formula  symmetry  system  functional  remark  result
diamond cubic silicon  Fd-3m  O(i)–Zn(Si) pair, M_tot = 0 μ_B at q = 0, M_tot = 1 μ_B at q = -1, metastable state at q = 0  HSE06 hybrid DFT  from an extrapolated curve; such barriers missed their lab check, and real ones can be far lower  classical capture barrier from the configuration-coordinate curves (electron capture at charge 0) 0.00 eV
theta-Al2O3  C2/m  vacancy of O, on the O site with 3 Al neighbours at a mean 1.83 Å, net spin 1 μB at charge +1 and 0 μB at charge 0, in a metastable form at charge 0  HISS  one charge is never the lowest (negative U); such barriers missed their lab check, and real ones can be far lower  classical capture barrier from the configuration-coordinate curves (electron capture at charge +1) 0.81 eV; Marcus capture barrier (electron capture at charge +1) 0.60 eV; classical capture barrier from the configuration-coordinate curves (hole capture at charge 0) 0.87 eV; Marcus capture barrier (hole capture at charge 0) 0.88 eV
wurtzite BeO  P63mc  vacancy of Be, net spin 1 μB at charge -1 and 0 μB at charge -2  DD-r2SCAN  from an extrapolated curve; such barriers missed their lab check, and real ones can be far lower  classical capture barrier from the configuration-coordinate curves (hole capture at charge -2) 1.14 eV
m-hafnium oxide  -  F(O)–Ba(Hf) pair, O site with 3 Hf ligands, mean bond length 2.08 Å, net spin moment 0 μB when the charge is +1 and 1 μB when it is 0  HISS  a lower electronic state was found; one charge is never the lowest (negative U); the carrier changes its orbital on the way; the host also self-traps holes; such barriers missed their lab check, and real ones can be far lower  classical capture barrier from the configuration-coordinate curves (hole capture at charge 0) 0.12 eV; Marcus capture barrier (hole capture at charge 0) 0.17 eV
4H-silicon carbide  P63mc  V(Si)–B(C) pair, on the hexagonal site of Si and the quasi-cubic site of C, magnetic moment 1 μB at charge 0 and 2 μB at charge -1, metastable configuration at charge 0  DD-r2SCAN  the same atoms are lower as another defect; may be a broken-symmetry spin state; from an extrapolated curve; such barriers missed their lab check, and real ones can be far lower  classical capture barrier from the configuration-coordinate curves (hole capture at charge -1) 1.02 eV
wurtzite AlN  P63mc  Tc on Al's site, net spin 5 μB at charge -1 and 4 μB at charge -2  DD-r2SCAN  such barriers missed their lab check, and real ones can be far lower  classical capture barrier from the configuration-coordinate curves (electron capture at charge -1) 0.01 eV; Marcus capture barrier (electron capture at charge -1) 0.00 eV
rutile germanium dioxide  P42/mnm  Mo(Ge), N↑ − N↓ equivalent to 2 μB at q = 0 and 3 μB at q = -1  DD-r2SCAN  such barriers missed their lab check, and real ones can be far lower  classical capture barrier from the configuration-coordinate curves (electron capture at charge 0) 0.00 eV; Marcus capture barrier (electron capture at charge 0) 0.00 eV
rutile TiO2  P42/mnm  Rh on Ti's site, net spin 2 μB at charge +1 and 1 μB at charge 0, in a metastable form at charge +1 and 0  HSE06 hybrid DFT  depends on the cell's size; such barriers missed their lab check, and real ones can be far lower  classical capture barrier from the configuration-coordinate curves (electron capture at charge +1) 1.21 eV; Marcus capture barrier (electron capture at charge +1) 1.27 eV
zinc blende aluminum arsenide  F-43m  Al(As), N↑ − N↓ equivalent to 3 μB at q = +1 and 2 μB at q = 0  r2SCAN meta-GGA  from an extrapolated curve; such barriers missed their lab check, and real ones can be far lower  classical capture barrier from the configuration-coordinate curves (electron capture at charge +1) 0.95 eV; classical capture barrier from the configuration-coordinate curves (hole capture at charge 0) 0.08 eV
zinc blende gallium arsenide  -  V(Ga)–Te(As) pair, N↑ − N↓ equivalent to 1 μB at q = -1 and 0 μB at q = -2  r2SCAN meta-GGA  depends on the cell's size; from an extrapolated curve; such barriers missed their lab check, and real ones can be far lower  classical capture barrier from the configuration-coordinate curves (hole capture at charge -2) 0.37 eV
IGZO  P2/m  Zn(Ga)–W(In) pair, ordered-cation cell, In site, coordination number 6 (O), d_avg = 2.19 Å, M = 0 μB (q = +2), M = 1 μB (q = +1)  r2SCAN meta-GGA  such barriers missed their lab check, and real ones can be far lower  classical capture barrier from the configuration-coordinate curves (hole capture at charge +1) 0.23 eV
zinc-blende CdTe  F-43m  interstitial Te, net spin 0 μB at charge +2 and 1 μB at charge +1  HSE06 hybrid DFT  the same atoms are lower as another defect; one vibration describes it poorly; such barriers missed their lab check, and real ones can be far lower  classical capture barrier from the configuration-coordinate curves (hole capture at charge +1) 0.43 eV
sinoite (disilicon dinitride oxide)  -  P(Si), N↑ − N↓ equivalent to 0 μB at q = +1 and 1 μB at q = 0  r2SCAN meta-GGA  one charge is never the lowest (negative U); from an extrapolated curve; such barriers missed their lab check, and real ones can be far lower  classical capture barrier from the configuration-coordinate curves (electron capture at charge +1) 0.20 eV; Marcus capture barrier (electron capture at charge +1) 0.21 eV; Marcus capture barrier (hole capture at charge 0) 0.47 eV
β-gallium oxide  C2/m  Br(O), O site with 3 Ga ligands, mean bond length 1.91 Å, net spin moment 0 μB when the charge is +3 and 1 μB when it is +2  HSE06 hybrid DFT  one charge is never the lowest (negative U); the host also self-traps holes; such barriers missed their lab check, and real ones can be far lower  classical capture barrier from the configuration-coordinate curves (hole capture at charge +2) 0.45 eV
bixbyite indium oxide  Ia-3  H(i)–C(O) pair, N↑ − N↓ equivalent to 1 μB at q = +2 and 0 μB at q = +1  HISS  it has rearranged away from the named sites; one charge is never the lowest (negative U); such barriers missed their lab check, and real ones can be far lower  classical capture barrier from the configuration-coordinate curves (electron capture at charge +2) 0.02 eV; Marcus capture barrier (electron capture at charge +2) 0.01 eV
α-germanium  -  P(Ge)–As(Ge) pair, N↑ − N↓ equivalent to 0 μB at q = +2 and 1 μB at q = +1  HSE06 hybrid DFT  the pair isn't bound at some charges; such barriers missed their lab check, and real ones can be far lower  classical capture barrier from the configuration-coordinate curves (hole capture at charge +1) 0.01 eV
A-type lanthanum oxide  -  Fe(La), N↑ − N↓ equivalent to 7 μB at q = +2 and 6 μB at q = +1  r2SCAN meta-GGA  the spin is unsure; the carrier changes its orbital on the way; one vibration describes it poorly; the host also self-traps holes; from an extrapolated curve; such barriers missed their lab check, and real ones can be far lower  classical capture barrier from the configuration-coordinate curves (hole capture at charge +1) 0.19 eV; Marcus capture barrier (hole capture at charge +1) 0.17 eV
alpha-quartz SiO2  P3221  Ge on Si's site next to interstitial H, net spin 0 μB at charge +1 and 1 μB at charge 0  HSE06 hybrid DFT  it has rearranged away from the named sites; one charge is never the lowest (negative U); one vibration describes it poorly; such barriers missed their lab check, and real ones can be far lower  classical capture barrier from the configuration-coordinate curves (hole capture at charge 0) 1.09 eV; Marcus capture barrier (hole capture at charge 0) 0.43 eV
HZO  Pc  S(O), 2Hf+1Zr-coordinated O site (mean 2.11 Å), net spin polarization 1 μB in the +3 charge state and 0 μB in the +2 charge state, +3 state taken in its metastable configuration  HISS  one charge is never the lowest (negative U); from an extrapolated curve; such barriers missed their lab check, and real ones can be far lower  classical capture barrier from the configuration-coordinate curves (electron capture at charge +3) 2.31 eV
monoclinic zirconia  -  Zr(i), N↑ − N↓ equivalent to 0 μB at q = +2 and 1 μB at q = +1  HISS  a lower electronic state was found; such barriers missed their lab check, and real ones can be far lower  classical capture barrier from the configuration-coordinate curves (electron capture at charge +2) 0.17 eV; Marcus capture barrier (electron capture at charge +2) 0.15 eV
c-boron nitride  -  H(i), M_tot = 1 μ_B at q = 0, M_tot = 0 μ_B at q = -1, metastable state at q = 0  r2SCAN meta-GGA  such barriers missed their lab check, and real ones can be far lower  classical capture barrier from the configuration-coordinate curves (electron capture at charge 0) 0.47 eV; Marcus capture barrier (electron capture at charge 0) 0.04 eV; Marcus capture barrier (hole capture at charge -1) 0.60 eV
CuAu-I ordered InGaAs2  P-4m2  Pd(Ga), N↑ − N↓ equivalent to 0 μB at q = +1 and 1 μB at q = 0  HISS  from an extrapolated curve; such barriers missed their lab check, and real ones can be far lower  classical capture barrier from the configuration-coordinate curves (electron capture at charge +1) 1.55 eV
beta-silicon nitride  P63/m  O(i)–P(Si) pair, M_tot = 1 μ_B at q = -2, M_tot = 0 μ_B at q = -3, metastable state at q = -3  DD-r2SCAN  one charge is never the lowest (negative U); one vibration describes it poorly; such barriers missed their lab check, and real ones can be far lower  classical capture barrier from the configuration-coordinate curves (electron capture at charge -2) 0.46 eV; Marcus capture barrier (electron capture at charge -2) 0.04 eV; Marcus capture barrier (hole capture at charge -3) 1.28 eV
rhombohedral LaAlO3  R-3c  N on O's site, net spin 0 μB at charge +3 and 1 μB at charge +2, in a metastable form at charge +3  HISS  a lower electronic state was found; one charge is never the lowest (negative U); the carrier changes its orbital on the way; one vibration describes it poorly; from an extrapolated curve; such barriers missed their lab check, and real ones can be far lower  classical capture barrier from the configuration-coordinate curves (electron capture at charge +3) 0.07 eV
wurtzite zinc oxide  P63mc  V(O)–In(Zn) pair, M_tot = 0 μ_B at q = +3, M_tot = 1 μ_B at q = +2, metastable state at q = +2  DD-r2SCAN  one charge is never the lowest (negative U); the pair isn't bound at some charges; one vibration describes it poorly; from an extrapolated curve; such barriers missed their lab check, and real ones can be far lower  classical capture barrier from the configuration-coordinate curves (electron capture at charge +3) 0.26 eV; Marcus capture barrier (electron capture at charge +3) 0.05 eV; Marcus capture barrier (hole capture at charge +2) 0.00 eV
wurtzite gallium nitride  P63mc  Sn(Ga)–Mn(Ga) pair, N↑ − N↓ equivalent to 3 μB at q = +2 and 4 μB at q = +1  r2SCAN meta-GGA  the pair isn't bound at some charges; from an extrapolated curve; such barriers missed their lab check, and real ones can be far lower  classical capture barrier from the configuration-coordinate curves (electron capture at charge +2) 0.72 eV
zinc blende gallium phosphide  -  As(Ga), N↑ − N↓ equivalent to 0 μB at q = 0 and 1 μB at q = -1  r2SCAN meta-GGA  the carrier changes its orbital on the way; from an extrapolated curve; such barriers missed their lab check, and real ones can be far lower  classical capture barrier from the configuration-coordinate curves (electron capture at charge 0) 0.11 eV; Marcus capture barrier (electron capture at charge 0) 0.12 eV
tetragonal strontium titanate  -  Re(Ti), N↑ − N↓ equivalent to 2 μB at q = +1 and 3 μB at q = 0  DD-r2SCAN  the carrier changes its orbital on the way; depends on the cell's size; may include a distortion of the host itself; such barriers missed their lab check, and real ones can be far lower  classical capture barrier from the configuration-coordinate curves (electron capture at charge +1) 0.02 eV; Marcus capture barrier (electron capture at charge +1) 0.02 eV; Marcus capture barrier (hole capture at charge 0) 0.80 eV